Calculated properties

With r2SCAN, we obtain for interstitial N in a stack of orthorhombic Hf0.5Zr0.5O2 between W(001) electrodes with 6.0 more O per nm² (outer atomic plane of the electrode at interface 1, 7.5·10¹³ per square centimeter) (remark: one site in one model) a nearest-neighbour distance of the N atom (N–W) of 1.9 Å and a Bader charge of the N atom of -1.50 e.